Calculated properties

amorphous SiO2 with 4.1 OH per nm², band of the symmetric Si-O stretch of OH bonded to Si (one mode per cell) at the reacting site before the step O-H* + (O)2Hf(NEtMe)2* → (O)3Hf(NEtMe)* + HNEtMe (earlier: Hf(NEtMe)4 binds at O-H and loses NEtMe as HNEtMe, then the grafted group loses NEtMe as HNEtMe to another O-H), 1.5 nm² cell / rev-vdW-DF2 (remark: one small patch, and a learned potential made the glass) / mean length of the stretching bonds 1.634 Å